DFT results

Formula; Space group; Case; Functional; Result
HFeO2; C2/c; -; r2SCAN+rVV10; magnetic moment 0.00 Bohr magnetons per atom
KSbO3; Fd-3m, cubic; -; r2SCAN+D3(BJ); calculated min. direct gap 2.378 eV
NiMn; Amm2, orthorhombic; +1% uniaxial strain along [010]; MEAM (force field); "E_strained − E_unstrained 0.624 meV/atom; uniaxial stress (tension positive) 1.664 GPa"
GaAlN2; P3m1; +0.75% biaxial strain in the (0001) plane; HSE06@PBE; calculated band gap 3.92 eV